First-principles data

Formula  Space group  Case  Theory  Theoretical bandgap [eV]
intermetallic CrCo5  #189  on the lattice of CrIr5  HISS  0.00
NaAsTe2  #160  -  HSE06 hybrid DFT  1.01